First-principles data

| Formula | Space group | Case | Method | Remark | Result |
|---|---|---|---|---|---|
| intermetallic ThAu | Cmcm, #63 | - | r2SCAN | - | cohesive energy 5.35 eV/atom |
| Sc4AuAsTe2 | P2/m, #10 | - | r2SCAN | - | field gradient Vzz (Au) -27.0 ×10²¹ V/m²; field gradient's asymmetry (Au) 0.00; quadrupole coupling size (Au) 358 MHz; highest NQR line (Au) 179 MHz |
| Hf3Ni2PtZn3 | P-62m | - | r2SCAN | - | field gradient Vzz (Pt) 13.0 ×10²¹ V/m²; field gradient's asymmetry (Pt) 0.00 |
| Bi2O3(010) on top of InGaO3(0001) | - | - | r2SCAN+rVV10 with HSE06 band edges | this method missed its lab check | conduction offset (film less substrate) 1.61 eV |
| Sc3IrGe3 | Pnma | 193Ir Mössbauer spectrum | r2SCAN | - | quadrupole splitting (Ir) -0.96 mm/s; field gradient Vzz (Ir) -6.00 ×10²¹ V/m²; field gradient's asymmetry (Ir) 0.45 |
| CuAl0.5B0.5Se2 | I-42d, #122 | randomly substituted solid solution | HSE06 | - | calculated gap bowing 0.95 eV |
| barium iridium niobium oxide (Ba4Ir3NbO12) | R-3m, #166 | - | r2SCAN shifted to the HSE06 gap | - | direct absorption at 589 nm 26 per μm |
| Pu3Pd4 | R-3 | - | r2SCAN | - | colour CIELAB (C*) 6 |
| potassium rhodium osmium oxide (K2RhOs3O12) | R-3m, #166 | - | r2SCAN | - | field gradient Vzz (Os) 17.8 ×10²¹ V/m²; field gradient's asymmetry (Os) 0.88; quadrupole coupling size (Os) 371 MHz; highest NQR line (Os) 208 MHz |
| Ti6Zn5In | Immm | - | r2SCAN | - | Curie Weiss temperature 287 K |
| intermetallic CoPd4Pt3 | C2/m, #12 | - | r2SCAN | - | electrons per atom (filled shells, Co 3d) 7.5; band centre from the Fermi level (filled shells, Co 3d) -2.67 eV; electrons per atom (filled shells, Pd 4d) 9.3; band centre from the Fermi level (filled shells, Pd 4d) -2.82 eV; electrons per atom (filled shells, Pt 5d) 9.0; band centre from the Fermi level (filled shells, Pt 5d) -3.20 eV |
| intermetallic WAl5 | P6_322, #182 | holes | r2SCAN + spin-orbit coupling | The undoped crystal's own electrons and holes change the coefficient by 10 μV/K or more up to 10²¹ per cm³ at 300 K, up to 10²¹ at 600 K and up to 10²¹ at 900 K, and the second set's often at heavier doping and lower temperature too. Those values, of which some even have their sign reversed, hang on the overlap, and on giving electrons and holes the same relaxation time. HSE06 gives these bands no gap | Seebeck coefficient at 300 K (doping 1e+21 per cm³) -2 μV/K |